First-principles data

Q: What does WC+SOC give for hafnium carbide (HfC₁₂) (space group No. 225)?
A: The DOS near EF (about ±0.4 eV) is 0.420 states/eV per atom.